Calculated properties

Q: What does DFT (r2SCAN) give for V_Si near the SiO2/4H-SiC(11-20) interface (distance to interface 1: 2.3 Å, within 4H-SiC, site coordination: 4 C) (remark: one site in one model; the defect moves or rebonds away from this site; its rebonding leaves an atom further out short of a bond; the same calculation in HSE06 missed its lab check)?
A: The (+2/+1) charge transition level above the VBM of 4H-SiC is 0.74 eV.